{"compound": "heavily tin-doped GaSb (F-43m, 1.1×10²¹ dopant atoms/cm³ on 6.25% of the gallium sites)", "system": "ordered neutral dopants, r2SCAN+rVV10 lattice parameters of the pristine host, spin-orbit coupling neglected", "method": "HSE06 on r²SCAN geometries", "remark": "not checked against measurements", "ΔEV on doping (host-core aligned) [eV]": -0.053, "unfolded spectral weight of the valence band maximum [%]": 99, "Sn character of the VBM [%]": 1.6, "doping-induced conduction band edge shift (aligned at the host cores) [eV]": -0.101, "CBM spectral weight [%]": 94, "percentage contribution of tin to the conduction band minimum (CBM) [%]": 5.5}
{"compound": "first-order saddle point on the gas-phase ligand-exchange pathway from WHF5 + SiH4 to WH2F4 + SiH3F", "system": "via the spin-singlet route", "method": "ωB97X-D3(BJ)", "absolute value of the imaginary frequency [cm-1]": 200, "d(W–Si) of the additional bond between the reactants [Å]": 2.96, "W-Si Mayer bond order (extra bond between the reactants)": 0.22, "Σq_Hirshfeld (atoms of reactant 1) [e]": -0.10}
{"compound": "bare GaN(10-10)", "system": "ordered monolayer of the thiol C6H6S (R-SH → RS* + H*, R = phenyl, H* on a surface anion), 4.06 molecules per nm², 2 per cell", "method": "r²SCAN+rVV10 on rev-vdW-DF2 geometries", "remark": "this kind of calculation missed its lab check; such changes were mostly too negative", "coating-induced work function change Δφ from the vacuum level shift under flat-band conditions [eV]": -0.66}
{"compound": "HfF4(100)", "system": "ligand transfer F* + SiCl3(CH3) → Cl* + SiFCl2(CH3), which hands Cl to a top Hf atom (originally bonded to 6 F), 1.52 nm² cell", "method": "r²SCAN+rVV10", "remark": "this method missed its lab check on barriers; a more strongly bound state lies off this path", "Ea,overall (largest rise from any state to a later one, incl. desorption) [eV]": 0.86}
{"compound": "AlN(10-10) with coadsorbed OH (one on each surface Al) and H (one on each surface N)", "system": "etch step *Al + *OH + HI(g) → *Al-I + H2O(g) (HI turning OH into H2O), cell area 0.93 nm²", "method": "RPBE//r²SCAN+rVV10", "remark": "not checked against measurements; a higher saddle may lie on the way; no saddle was found; the surface is metastable, as it has a lower form", "energy barrier measured from the path's initial state [eV]": 0.32}
{"compound": "gallium zinc oxide (amorphous, 5 Ga per 1 Zn)", "system": "O atom (bonded to 2 Ga and 1 Zn; 3.31 Å from the defect) at interstitial H (charge -1; as H on metal; nearest metals Ga at 1.6 Å, Zn at 1.9 Å, Ga at 3.0 Å, Ga at 3.2 Å and Ga at 3.2 Å)", "method": "r2SCAN meta-GGA", "remark": "not checked against measurements; a learned potential made the glass; usually not the lowest form at this charge; without the cell's charged background, about 0.2 eV higher per unit of positive charge; with the core hole its sign may differ", "initial-state chemical shift of the O 1s binding energy from its mean in the defect-free film [eV]": -0.29, "O 1s binding energy shift without final-state effects, relative to the same atom in the absence of the defect [eV]": -0.15}
{"compound": "baddeleyite-type hafnia", "system": "complex formed by a N dopant on an O site and a Sn dopant on a Hf site, charge +2, spin 1/2, on the O site with 3 Hf at a mean 2.08 Å, about C1 symmetry, nucleus: Sn with 6 O at 2.01 to 2.21 Å, part of the defect, 3.15 Å from the atom with the most spin", "method": "DD-PBE0 on HSE06 geometries", "spin density integrated over the atom's Voronoi cell [electrons]": 0.000}
{"compound": "gas-phase dissociation PtCpMe3⁺ → PtMe3 + Cp⁺", "method": "ωB97M-V//ωB97X-D3(BJ)", "remark": "not checked against measurements", "D(0 K) [eV]": 3.84}
{"compound": "amorphous InGaZnO_x (In/Ga/Zn molar ratio 3/1/1)", "system": "O atom (bonded to 3 In and 1 Zn; 3.64 Å from the defect) at interstitial H (charge -1; as H on metal; nearest metals In at 1.8 Å, In at 2.2 Å, In at 2.8 Å, Ga at 3.6 Å and In at 3.6 Å)", "method": "r2SCAN meta-GGA", "remark": "not checked against measurements; a learned potential made the glass; the structure isn't a minimum in HSE06; usually not the lowest form at this charge; includes a lasting rearrangement of the glass; without the cell's charged background, about 0.2 eV higher per unit of positive charge; with the core hole its sign may differ", "initial-state chemical shift of the O 1s binding energy from its mean in the defect-free film [eV]": -0.10, "O 1s binding energy shift without final-state effects, relative to the same atom in the absence of the defect [eV]": 0.03}
{"compound": "Zn2SnO4 (P4122) with Ti at 1.5×10²¹ cm⁻³ on 12.5% of Sn sites", "system": "regularly spaced neutral dopants, constrained to the pristine r2SCAN cell, no SO coupling", "method": "r2SCAN meta-GGA", "remark": "not checked against measurements", "ratio of free-carrier concentration in the host bands to dopant concentration": 0.00}
{"compound": "surface decomposition of CH3CHCH* to CH2CHCH* + H* on the Si termination of Mo5Si3(110)", "method": "rev-vdW-DF2", "remark": "not checked against measurements", "energy of reaction with all species adsorbed separately [eV]": -0.06}
{"compound": "reaction Mo((CH3)3CN)2(N(CH3)2)2* → Mo(CH3C(CH2)(CH3)N)((CH3)3CN)(N(CH3)2)2* + H* on Si-terminated tetragonal MoSi2(112) precovered with 2.4 N(CH3)2 per nm²", "system": "supercell area of 1.65 nm²", "method": "RPBE//rev-vdW-DF2", "remark": "the layer rearranges into a higher form than its reference, and a lower one may exist", "apparent activation barrier, referenced to the gas-phase reactant [eV]": 4.09}
{"compound": "reaction Ir(MeCp)(cod)* → Ir(cyclo[CH2CH2CHCHCH2CHCHCH])(MeCp)* + H* on Ir(100)", "system": "cod: 1,5-cyclooctadiene", "method": "rev-vdW-DF2", "remark": "this method missed its lab check", "forward activation barrier from the adsorbed reactant [eV]": 0.63, "apparent activation barrier, referenced to the gas-phase reactant [eV]": -1.07}
{"compound": "the reaction Co(EtCp)2* → Co(EtCp)* + (EtCp)* on Si-terminated CoSi2(111) precovered with 2.7 N(CH3)2 per nm²", "system": "1.49 nm² cell", "method": "RPBE//rev-vdW-DF2", "remark": "the clean surface's value is doubtful", "difference in gas-referenced transition-state energy between the covered and clean surfaces (covered − clean) [eV]": 1.87}
{"compound": "MgO (magnesium oxide)", "system": "complex formed by a N dopant on an O site and a N dopant on an O site, charge +3, spin 1/2, about C2v symmetry, nucleus: Mg with 5 O at 1.97 to 2.13 Å and 1 N at 2.17 Å, 2.17 Å from the atom with the most spin, mean of 2 alike", "method": "PBEsol on HSE06 geometries", "²⁵Mg nuclear quadrupole coupling constant [MHz]": 1.55, "spin density integrated over the atom's Voronoi cell [electrons]": 0.023}
{"compound": "amorphous In-Ga-Zn oxide (In:Ga:Zn = 10:1:1)", "system": "O atom (bonded to 2 In, 1 Ga and 1 Zn; to 3 In and 1 Ga without the defect; 2.18 Å from the defect) at an O vacancy (charge 0; the missing O was bonded to 2 Ga and 1 Zn; nearest metals Ga at 1.5 Å, Ga at 1.7 Å, Zn at 2.1 Å, Ga at 3.2 Å and In at 3.5 Å)", "method": "HSE06 on r²SCAN geometries", "remark": "such values missed their lab check; a learned potential made the glass; it may ionize in a larger cell", "NQCC C_Q for ¹⁷O [MHz]": 2.90}